With transition-state theory on optB88-vdW//r2SCAN+rVV10, we obtain for HfCl4 adsorbed on a full inhibitor layer of pinacolborane (bound by HBpin → BC6H12O2* + ½ H2; 2.7 per nm²), less one molecule per cell, on bare (111) face of copper (in-plane cell area 1.48 nm², pressure of the gas 10 Pa) (remark: not checked against measurements; the inhibitors move aside, over an unknown barrier; with estimated vibrations) a log₁₀ of the equilibrium fractional surface coverage of the undissociated molecule at 250 °C, reactions excluded of -0.8.

With r2SCAN+rVV10, we obtain for the reaction Mo(CO)6 → Mo(CO)5* + CO* at a full inhibitor layer of bis(dimethylamino)dimethylsilane (bound by SiMe2(NMe2)2 → SiC4H12N* + C2H6N*; 1.1 per nm²), less one molecule per cell, on TiN (100), bare (surface cell area 1.78 nm²) (remark: not checked against measurements; its electronic state is in doubt) an energy change of reaction from isolated reactants to adsorbed products of -2.19 eV.

Calculations on the reaction O-H* + Mn(EtCp)2 → O-Mn(EtCp)* + EtCpH (Mn(EtCp)2 = bis(ethylcyclopentadienyl)manganese) on a-SiO$_{2}$ (4.1 OH/nm²) (surface cell area 1.45 nm²) with rev-vdW-DF2//r2SCAN+rVV10 (remark: r2SCAN+rVV10 missed its lab check on barriers; one patch of a glass that a learned potential made; the gas's spin state is unsure; the slab has a lower form) yield an apparent barrier (transition state vs. separated reactants) of -0.64 eV.

With transition-state theory on HSE06-D3(BJ)//r2SCAN+rVV10, we obtain for H2 adsorbed on O-MoCl$_{4}$*-bearing amorphous WO$_{3}$ surface (4.1 OH per nm², representing native WOx) formed by O-H* + MoCl$_{5}$ → O-MoCl$_{4}$* + HCl (surface cell area 1.46 nm²) (remark: not checked against measurements; one patch of a glass that a learned potential made; the precursor's own reaction is doubtful) a log10(k$_{des}$/s⁻¹) for molecular desorption at 150 °C of 11.8, a log10(k$_{des}$/s⁻¹) for molecular desorption at 250 °C of 11.8, a log10(k$_{des}$/s⁻¹) for molecular desorption at 350 °C of 11.7 and a log10(k$_{des}$/s⁻¹) for molecular desorption at 450 °C of 11.6.

With r2SCAN+rVV10, we obtain for the reaction ZrCp(NMe2)3 → C11H22N3Zr* + H* (by C-H scission; ZrCp(NMe2)3 = (cyclopentadienyl)tris(dimethylamido)zirconium) at a full inhibitor layer of (dimethylamino)trimethylsilane (bound by SiMe3(NMe2) → SiC5H14N* + ½ H2; 2.0 per nm²), less one molecule per cell, on bare W(110) (1.48 nm² cell) (remark: not checked against measurements; an unconfirmed saddle) an apparent barrier (transition state vs. separated reactants) of -1.86 eV, a ΔE‡ (from the adsorbed state) of 0.30 eV and a shift of the transition-state energy by the inhibitor, inhibited less uninhibited surface, each at its best site of 1.66 eV.

Calculations on the reaction Si-H* + HfCp(NMe2)3 → Si-Hf(C5H5)(NMe2)2* + HNMe2 (HfCp(NMe2)3 = (cyclopentadienyl)tris(dimethylamido)hafnium) on (0001) face of beta-Si$_{3}$N$_{4}$ carrying 6.0 silicon-hydrogen bonds and 6.0 NH groups per square nanometre (surface cell area 1.50 nm²) with HSE06-D3(BJ)//r2SCAN+rVV10 (remark: not checked against measurements; the gaseous product is hardly bound there) yield an energy change of reaction from isolated reactants to adsorbed products of 0.61 eV.

With transition-state theory on r2SCAN+rVV10, we obtain for the reaction Ge-H* + PH2(tBu) → Ge-tBu* + PH3 (PH2(tBu) = (tert-butyl)phosphine) on dimerized Ge(100)-(2×1) surface saturated with one H atom per dimer atom (in-plane cell area 1.28 nm², pressure of the gas 10 Pa) (remark: this method missed its lab check on sticking probabilities; from a constrained structure, not a true saddle; with estimated vibrations) a log10 of the net rate per site in s⁻¹ at 150 °C, ignoring competing reactions of -21.0, a log10 of the net rate per site in s⁻¹ at 250 °C, ignoring competing reactions of -17.0, a log10 of the net rate per site in s⁻¹ at 350 °C, ignoring competing reactions of -14.3 and a log10 of the net rate per site in s⁻¹ at 450 °C, ignoring competing reactions of -12.3.

With HSE06-D3(BJ)//r2SCAN+rVV10, we obtain for HfCl4 adsorbed on a full inhibitor layer of (dimethylamino)trimethylsilane (bound by SiMe3(NMe2) + H* → SiC3H9* + C2H7N; 3.3 per nm²) on Si$_{0.5}$Ge$_{0.5}$(100) surface in which each Si–Ge dimer has OH on Si and H on Ge, with the OH alternating between the two sides of the row (surface cell area 1.22 nm²) (remark: not checked against measurements; one random arrangement of the alloy) a non-dissociative adsorption energy (negative if bound) of -0.43 eV.

With transition-state theory on rev-vdW-DF2//r2SCAN+rVV10, we obtain for the reaction O-H* + ZnEt2 → O-ZnEt* + C2H6 (ZnEt2 = diethylzinc) at a full inhibitor layer of butanethiol (bound by BuSH + OH* → C4H9S* + H2O; 3.3 per nm²), less one molecule per cell, on a-HfO$_{2}$ (6.7 OH/nm²) (in-plane cell area 1.19 nm², pressure of the gas 10 Pa) (remark: not checked against measurements; one patch of a glass that a learned potential made; with estimated vibrations) a log10 of the net rate per site in s⁻¹ at 150 °C, ignoring competing reactions of -0.6, a log10 of the net rate per site in s⁻¹ at 250 °C, ignoring competing reactions of -0.7 and a log10 of the net rate per site in s⁻¹ at 350 °C, ignoring competing reactions of -0.7.

Calculations on the reaction [C6H5O3P]H* + MoCl5 → [C6H5O3P]MoCl4* + HCl at a full inhibitor layer of phenylphosphonic acid (bound by PhPO3H2 + OH* → PC6H6O3* + H2O; 3.6 per nm²), less one molecule per cell, on a-Al$_{2}$O$_{3}$ (7.2 OH/nm²) (surface cell area 1.11 nm²) with r2SCAN+rVV10 (remark: not checked against measurements; an unconfirmed saddle; one patch of a glass that a learned potential made; the reference layer relaxed to a lower form; the slab has a lower form) yield an apparent barrier (transition state vs. separated reactants) of 1.00 eV and a ΔE‡ (from the adsorbed state) of 2.13 eV.

With optB88-vdW//r2SCAN+rVV10, we obtain for the reaction Si(OH)(OtBu)3 → C12H27O4Si* + H* (by O-H scission; Si(OH)(OtBu)3 = tris(tert-butoxy)(hydroxy)silane) at a full inhibitor layer of aniline (bound by aniline → C6H6N* + ½ H2; 1.9 per nm²), less one molecule per cell, on bare Ru(0001) (1.57 nm² cell) (remark: not checked against measurements; an unconfirmed saddle) an apparent barrier (transition state vs. separated reactants) of -1.79 eV, a ΔE‡ (from the adsorbed state) of 0.04 eV and a shift of the transition-state energy by the inhibitor, inhibited less uninhibited surface, each at its best site of -0.70 eV.

With transition-state theory on r2SCAN+rVV10, we obtain for tricarbonyl(trimethylenemethane)ruthenium adsorbed on a full inhibitor layer of aniline (bound by aniline → C6H6N* + ½ H2; 3.9 per nm²) on Mo(110) surface covered by half a monolayer of oxygen on triply coordinated sites in a (2×1) pattern (in-plane cell area 1.82 nm², pressure of the gas 10 Pa) (remark: not checked against measurements; with estimated vibrations) a log₁₀ of the equilibrium fractional surface coverage of the undissociated molecule at 250 °C, reactions excluded of -10.0.

Calculations on the reaction O-H* + Ru(EtCp)2 → O-Ru(EtCp)* + EtCpH (Ru(EtCp)2 = bis(ethylcyclopentadienyl)ruthenium) on rutile SnO$_{2}$(110) with 4.7 nm⁻² terminal OH and 4.7 nm⁻² bridging OH (surface cell area 1.29 nm²) with r2SCAN+rVV10 (remark: this method missed its lab check on barriers; an electron probably moves on adsorption; sensitive to the slab's thickness) yield a ΔE‡ (from the adsorbed state) of 2.22 eV.

With optB88-vdW//r2SCAN+rVV10, we obtain for the reaction O-H* + MoCl5 → O-MoCl4* + HCl on GaN(0001) surface terminated by OH on three quarters of the top Ga and by H$_{2}$O on the remaining quarter (surface cell area 1.05 nm²) (remark: r2SCAN+rVV10 missed its lab check on barriers; a higher saddle may lie on the way; other bonds change too; the polar slab has an unscreened field; the slab has a lower form) an apparent barrier (transition state vs. separated reactants) of -0.70 eV.

With transition-state theory on optB88-vdW//r2SCAN+rVV10, we obtain for the reaction N-H* + MoO2Cl2 → N-MoO2Cl* + HCl on Si(100)-2×1 fully covered by H–Si–Si–NH$_{2}$ dimers with the same orientation along the row (in-plane cell area 1.18 nm², pressure of the gas 10 Pa) (remark: r2SCAN+rVV10 missed its lab check on sticking probabilities) an activation energy for reaction out of the adsorbed state from the Arrhenius equation at 250 °C of 0.41 eV, a log10 of the rate constant from the adsorbed state in s⁻¹ at 250 °C of 8.9 and a base-10 logarithm of the reactive sticking coefficient, 250 °C of -0.7.

With transition-state theory on HSE06-D3(BJ)//r2SCAN+rVV10, we obtain for H2 adsorbed on wurtzite CoO(0001) with 5.7 bridging OH per nm² (a model of cobalt's native oxide), carrying the product of RuCp2 → C10H9Ru* + H* (by C-H scission, and then H2O leaves to the gas, taking the surface's OH with it) (in-plane cell area 1.40 nm², pressure of the gas 10 Pa) (remark: not checked against measurements; the precursor's own reaction is doubtful) a log₁₀ of the equilibrium fractional surface coverage of the undissociated molecule at 250 °C, reactions excluded of -7.5.

Calculations on the reaction HfCl4 → HfCl4* (between the inhibitors) at a full inhibitor layer of (dimethylamino)trimethylsilane (bound by SiMe3(NMe2) → SiC5H14N* + ½ H2; 2.0 per nm²) on bare (111) face of rhodium (in-plane cell area 0.99 nm², pressure of the gas 10 Pa) with transition-state theory on optB88-vdW//r2SCAN+rVV10 (remark: not checked against measurements; from a constrained structure, not a true saddle; its electronic state is in doubt; r2SCAN+rVV10's magnetism here may be an artefact; the inhibitors move aside, over an unknown barrier; the top may be a constrained point on the way into the layer; with estimated vibrations) yield an activation energy for reaction out of the adsorbed state from the Arrhenius equation at 250 °C of 0.79 eV, a log10 of the rate constant from the adsorbed state in s⁻¹ at 250 °C of 4.9, a log10(k$_{rev}$/s⁻¹) at 250 °C of -0.2 and a base-10 logarithm of the reactive sticking coefficient, 250 °C of -4.6.

With HSE06-D3(BJ)//r2SCAN+rVV10, we obtain for the reaction MoCl5 → MoCl4* + Cl* at a full inhibitor layer of butylphosphonic acid (bound by BuPO3H2 + OH* → PC4H10O3* + H2O; 3.4 per nm²), less one molecule per cell, on amorphous MoO3 with 4.1 OH per nm² (a model of molybdenum's native oxide) (1.46 nm² cell) (remark: not checked against measurements; a product has no bond to the surface, and might desorb; a surface atom is drawn up, over an unknown barrier; its electronic state is in doubt; may be too low, as electrons probably enter the slab's coarsely sampled conduction band; one patch of a glass that a learned potential made; the reference layer relaxed to a lower form) an energy change of reaction from isolated reactants to adsorbed products of -0.63 eV.

With transition-state theory on rev-vdW-DF2//r2SCAN+rVV10, we obtain for the reaction Ru(EtCp)2 → Ru(EtCp)* + EtCp* (Ru(EtCp)2 = bis(ethylcyclopentadienyl)ruthenium) at a full inhibitor layer of butylphosphonic acid (bound by BuPO3H2 → PC4H10O3* + ½ H2; 5.4 per nm²), less one molecule per cell, on bare Co(0001) (1.47 nm² cell, gas at 10 Pa) (remark: not checked against measurements; a surface atom is drawn up, over an unknown barrier; from a constrained structure, not a true saddle; the final products' energy is unknown; with estimated vibrations) a log10 of the net rate per site in s⁻¹ at 150 °C, ignoring competing reactions of -59.5, a log10 of the net rate per site in s⁻¹ at 250 °C, ignoring competing reactions of -48.4 and a log10 of the net rate per site in s⁻¹ at 350 °C, ignoring competing reactions of -40.8.

Calculations on bis(ethylcyclopentadienyl)ruthenium adsorbed on hydroxylated wurtzite ZnO(0001), with 5.6 bridging OH per nm² (1.08 nm² cell, gas at 10 Pa) with transition-state theory on ωB97M-V//r2SCAN+rVV10 (remark: not checked against measurements; the polar slab has an unscreened field) yield a log₁₀ of the equilibrium fractional surface coverage of the undissociated molecule at 250 °C, reactions excluded of -3.0.